Within r²SCAN, from the Fermi surface, WRh₂Zn in P4/mmm is found to have a mean plasma frequency of 6.49 eV.
Within r²SCAN0, K2NiF4-type Ca2SiO4 in I4/mmm is found to have a net moment of 0.0 μB/atom.
Within r²SCAN, Er₂ZnGe₃ in Pnma (remark: 4f moments left out) is found to have a net moment of 0.0 μB/atom.
Within phonons alone in r²SCAN, at 300 K, Ni₇B₃ in P6₃mc is found to have a mean free path of electrons at 300 K in r2SCAN of 4.7 nm.